- amorphous Sc2O3, one H2 molecule, at one cell's bottleneck, in a ring of 4 Sc and 4 O atoms, centred 1.71 Å from the nearest atom of the undisturbed glass, closest contact H to O 1.76 Å: r2SCAN+rVV10 (remark: a learned potential made the glass; for the intact gas, which may also react with the glass) hopping distance for the barrier crossing 4.1 Å, maximum net displacement of a glass atom in the jump over the barrier 0.8 Å, activation energy for that single hop out of the shallower well (coarser computational settings) 0.66 eV, energy barrier for that single jump from its lower-energy side at coarser settings 1.04 eV